DFT results

We ran r2SCAN on tetragonal InMoZr2 in P4/mmm and found that its G is 48 GPa and its elastic modulus is 127 GPa. We ran r2SCAN on tetragonal Ga2ZnSiP4 in I-42m and found that its G is 59 GPa and its elastic modulus is 145 GPa. When orthorhombic Al2Ru3Ge4 in Cmcm is calculated with r2SCAN, the G is 78 GPa and the elastic modulus is 204 GPa. We ran r2SCAN on CoMnO3 in R-3 and found that its G is 88 GPa and its elastic modulus is 231 GPa. When Hf5CoSn3 in P63/mcm is calculated with r2SCAN, the G is 70 GPa and the elastic modulus is 177 GPa. We ran r2SCAN on monoclinic Ga2Ag2Se3S in C2 and found that its G is 18 GPa and its elastic modulus is 48 GPa. When trigonal IrGe4 in P3121 is calculated with r2SCAN+rVV10, the G is 70 GPa and the elastic modulus is 177 GPa. When tetragonal InSc3S6 in I41/amd is calculated with r2SCAN+rVV10, the G is 26 GPa and the elastic modulus is 70 GPa. When rhombohedral Hf3Li5Se8 in R-3m is calculated with r2SCAN+rVV10, the G is 34.5 GPa and the elastic modulus is 85 GPa. We ran r2SCAN on orthorhombic Ga2FeMn in Pmmm and found that its G is 69 GPa and its elastic modulus is 173 GPa. When monoclinic Al3Y2Si2 in C2/m is calculated with r2SCAN, the G is 71 GPa and the elastic modulus is 170 GPa. When TeSe in P3121 is calculated with r2SCAN+rVV10, the G is 13 GPa and the elastic modulus is 34 GPa. When Pt5SnP in P4/mmm is calculated with r2SCAN, the G is 41.5 GPa and the elastic modulus is 117 GPa. When orthorhombic MgNa2Br4 in Cmmm is calculated with r2SCAN, the G is 11 GPa and the elastic modulus is 27 GPa. When tetragonal Cu2AgSbS4 in I-42m is calculated with r2SCAN, the G is 22 GPa and the elastic modulus is 59 GPa. We ran r2SCAN on orthorhombic CoNbAs in Pnma and found that its G is 97 GPa and its elastic modulus is 253 GPa.